Simulation summary

Crystal & System & Functional & Remark & Core-level Zn 2p binding-energy shift (relative to its element's mean in the defect-free film) [eV] \\
\hline
amorphous InGaZnO4 of low density (5.53 g/cm³) & Zn atom (neighbours O at 1.94, 1.94 and 2.09 Å; H at 1.62 Å; nearest metal Zn at 2.85 Å; 1.62 Å from the defect) at interstitial H (charge -1; as H on metal; nearest metals Zn at 1.6 Å, Zn at 1.7 Å, In at 3.2 Å, In at 3.4 Å and Zn at 3.4 Å) & HSE06 ΔSCF on r2SCAN geometries & not checked against measurements; a learned potential made the glass; usually not the lowest form at this charge; without the cell's charged background, about 0.2 eV higher per unit of positive charge & 0.16 \\